reaction NiCp2* → Ni(cyclo[CCHCHCHCH])(Cp)* + H* on Ni/Si-terminated NiSi(111) precovered with 3.9 I per nm², supercell area of 1.54 nm² / RPBE//rev-vdW-DF2 (remark: any barrier to entering the layer is left out) / saddle-point energy with respect to the gaseous reactant: 1.38 eV
bare wurtzite ZnO(10-10), ordered monolayer of the alcohol C12H26O (R-OH → RO* + H*, R = dodecyl, H* on a surface anion), 4.47 molecules per nm², 3 per cell / r2SCAN+rVV10 on rev-vdW-DF2 geometries (remark: this kind of calculation missed its lab check; such changes were mostly too negative; protons moved, so the layer isn't quite the equation's product) / work function change upon coating (vacuum level shift, no band bending): -0.90 eV
hydrogen interstitial defect in amorphous In-Sn-Zn oxide of metal composition In:Sn:Zn = 1:1:1, site mean / HISS + transition-state theory with r2SCAN prefactors (remark: a learned potential made the glass; not checked against measurements; leaves out hops that are too fast for the theory, which lowers the mean) / log10(k/s⁻¹) for the lowest-barrier proton transfer between O atoms at 100 °C, q = +1: 3.3 / log10(k/s⁻¹) for the lowest-barrier proton transfer between O atoms at 250 °C, q = +1: 6.1 / log10(k/s⁻¹) for the lowest-barrier proton transfer between O atoms at 400 °C, q = +1: 7.7
a-In-Ga-O (cation ratio In:Ga = 1:2), O atom (of a hydroxyl; neighbours Ga at 1.95 Å (which has 5 O), Ga at 2.06 Å (5 O), In at 2.39 Å (6 O); H at 0.973 Å; 0.97 Å from the defect) at interstitial H (charge +1; as a hydroxyl; nearest metals Ga at 2.3 Å, Ga at 2.4 Å, In at 2.8 Å, Ga at 3.0 Å and Ga at 3.0 Å) / LAK with a full core hole on r2SCAN geometries (remark: such values missed their lab check; a learned potential made the glass) / E_onset(with defect) − E_onset(without defect) for the same atom's O K-edge absorption: 1.87 eV / O K-edge absorption centroid shift relative to the same atom without the defect: 0.57 eV